{"formula": "Al1 Ni1 Sc1(101̄0) surface", "sg": "P6̄2m", "case": "d_slab = 5.9 Å", "xc": "HSE", "density of electronic states g(E) within roughly 0.2 eV on either side of the Fermi level [states/eV per atom]": 0.568}
{"formula": "Cu2 Ge1 Hg1 Se2 Te2(110) surface", "sg": "Fmm2", "case": "d_slab = 11.9 Å", "xc": "GGA-PBEsol", "density of electronic states g(E) within roughly 0.2 eV on either side of the Fermi level [states/eV per atom]": 0.257}
{"formula": "Ag2 Ba1 Ge2(100) surface", "sg": "I4/mmm", "case": "d_slab = 9.1 Å", "xc": "optPBE-vdW", "density of electronic states g(E) within roughly 0.2 eV on either side of the Fermi level [states/eV per atom]": 0.439}
{"formula": "MgTiAuAg", "sg": "F-43m", "xc": "DFT-LDA", "density of electronic states g(E) within roughly 0.2 eV on either side of the Fermi level [states/eV per atom]": 0.607, "average vF [10⁵ m/s]": 3.639}
{"formula": "Al1 La2 Si1(010) surface", "sg": "Amm2", "case": "d_slab = 6.7 Å", "xc": "DFT-LDA", "density of electronic states g(E) within roughly 0.2 eV on either side of the Fermi level [states/eV per atom]": 1.248}
{"formula": "Fe4 Ni4 Pt5(101) surface", "sg": "I4/m", "case": "d_slab = 10.3 Å", "xc": "r²SCAN", "density of electronic states g(E) within roughly 0.2 eV on either side of the Fermi level [states/eV per atom]": 0.677, "spin polarization near the Fermi level [%]": -59.13, "highest spin magnetic moment among all atomic sites [μ_B]": 3.447}
{"formula": "La2Ir2Ni", "sg": "Immm", "case": "(100) surface, 6.4 Å film", "xc": "r²SCAN", "density of electronic states g(E) within roughly 0.2 eV on either side of the Fermi level [states/eV per atom]": 0.987}
{"formula": "Cu1 In1 Ni2(100) surface", "sg": "I4̄m2", "case": "d_slab = 7.5 Å", "xc": "r²SCAN", "remark": "doubtful", "density of electronic states g(E) within roughly 0.2 eV on either side of the Fermi level [states/eV per atom]": 0.784}
{"formula": "Al7 Ga2 W2", "case": "(010) thin film, slab thickness of about 12 Å, indexed in the ordered cell, Ga atoms nearest the surface replaced with Pb", "xc": "BEEF-vdW", "density of electronic states g(E) within roughly 0.2 eV on either side of the Fermi level [states/eV per atom]": 0.455}
{"formula": "cobalt digermanide(101) surface", "sg": "I4/mcm", "case": "d_slab = 5.6 Å", "xc": "DFT-LDA", "density of electronic states g(E) within roughly 0.2 eV on either side of the Fermi level [states/eV per atom]": 0.584}
{"formula": "MgRhSb", "sg": "F-43m", "case": "(110) surface, 6.6 Å film", "xc": "r²SCAN", "density of electronic states g(E) within roughly 0.2 eV on either side of the Fermi level [states/eV per atom]": 0.510}
{"formula": "Nb1 Rh1 Zr2(110) surface", "sg": "P4/mmm", "case": "d_slab = 11.6 Å", "xc": "r²SCAN", "density of electronic states g(E) within roughly 0.2 eV on either side of the Fermi level [states/eV per atom]": 1.117}
{"formula": "Ir8Ni", "sg": "I4/mmm", "xc": "HSE", "density of electronic states g(E) within roughly 0.2 eV on either side of the Fermi level [states/eV per atom]": 0.826}
{"formula": "Au1 Co1 Hf2(010) surface", "sg": "P2₁/m", "case": "d_slab = 8.3 Å", "xc": "GGA-PBEsol", "density of electronic states g(E) within roughly 0.2 eV on either side of the Fermi level [states/eV per atom]": 0.789}
{"formula": "Ag2 Al2 Cu1(112̄0) surface", "sg": "R3m", "case": "d_slab = 4.3 Å", "xc": "HSE", "remark": "doubtful", "density of electronic states g(E) within roughly 0.2 eV on either side of the Fermi level [states/eV per atom]": 0.406}
{"formula": "Mo1 Ni2 Zn1", "case": "(110) thin film, approximately 7 Å thick", "xc": "DFT-LDA", "density of electronic states g(E) within roughly 0.2 eV on either side of the Fermi level [states/eV per atom]": 0.712}